DFT results

## SrNiSi2O6 in C2/c
PBE results
formation enthalpy: -2.45 eV atom⁻¹

## In2Ga2Se3Te in P3m1
rev-vdW-DF2 results
volume: 28.8 A^3/atom

## tetragonal Y4Pd4AlBi in P4/m, tetragonal
PW91 results
average DOS within approximately ±0.2 eV of the Fermi level: 0.570 states/eV per atom

## monoclinic GaPN2O in Cm, monoclinic, biaxially strained by +3% in the (001) plane
SevenNet-0 (machine-learned potential) results
strain energy per atom: 20.49 meV atom⁻¹
average in-plane stress (tensile positive): 8.355 GPa